inverse Heusler GaCoMn₂(110) surface [F4̄3m], 4.0 Å slab
functional: N12
net magnetic moment: 2.0 μB per atom

CoRuY₂(110) surface [Fm3̄m], 9.4 Å slab
functional: HSE12s
net magnetic moment: 0.5 μB per atom

CuCo₂Ru [I4̄m2]
functional: rMS-RPBEl
net magnetic moment: 1.3 μB per atom

InCrS3 [Cmc21], sheet, 2 layers
functional: HSE06
net magnetic moment: 0.6 μB per atom

NiPdCo₄ [Amm2]
functional: PBEsol
net magnetic moment: 1.3 μB per atom

PdCo [P6̄m2]
functional: PBEsol
net magnetic moment: 1.1 μB per atom
measured: PdCo (phase not stated): saturation moment per atom 1.16 μB

Ru₃CoGeSi₃ [R3]
functional: HSE06
net magnetic moment: 0.1 μB per atom

Co₄Mo [C2/m]
functional: PBEsol
net magnetic moment: 0.7 μB per atom

CrPO₅ [P4/n], two-dimensional crystal, 1L nanosheet
functional: HISS
net magnetic moment: 0.1 μB per atom

Al₆Fe₅Mn [Cmmm]
functional: PBEsol
net magnetic moment: 0.4 μB per atom

Cr₂La₂CSi₂(100) surface [I4/mmm], 4.0 Å slab
functional: HSE06
net magnetic moment: 0.9 μB per atom

MnV₂Br₆ [C2/m], two-dimensional crystal, 1L nanosheet
functional: r2SCAN+rVV10
remark: not the ground state
net magnetic moment: 1.2 μB per atom

CrCo3 [P63/mmc], (0001) surface, 3.9 Å film
functional: r2SCAN
remark: doubtful
net magnetic moment: 0.4 μB per atom

Cu₂Au₈Mn(110) surface [C2/m], 7.7 Å slab
functional: r2SCAN
net magnetic moment: 0.4 μB per atom

Ga₃CoTi₂(101̄0) surface [P6₃/mmc], 4.3 Å slab
functional: LDA
net magnetic moment: 0.3 μB per atom

LaCrOSe2 [C2/m], (010) surface, 7.7 Å film
functional: r2SCAN+rVV10
net magnetic moment: 0.7 μB per atom

CoMgO₃(0001) surface [R3̄], 4.5 Å slab
functional: r2SCAN+rVV10
net magnetic moment: 0.2 μB per atom

CoFe₃B₄ [Cm]
functional: PBEsol
net magnetic moment: 0.3 μB per atom

SnCr₄S₈(001) surface [F4̄3m], 10.0 Å slab
functional: r2SCAN
net magnetic moment: 0.9 μB per atom

AgCo₄Nb₃ [C2/m]
functional: r2SCAN
net magnetic moment: 0.5 μB per atom

PdNiF6 [R-3], (11-20) surface, 9.8 Å film
functional: HSE06
net magnetic moment: 0.2 μB per atom

Ir₄Cr(001) surface [I4/m], 5.7 Å slab
functional: r2SCAN+rVV10
net magnetic moment: 0.4 μB per atom

Ni₂MnS₆ [C2/m]
functional: MS1
net magnetic moment: 0.3 μB per atom

V₃Lu₂O₈ [C2/m]
functional: vdW-DF
net magnetic moment: 0.4 μB per atom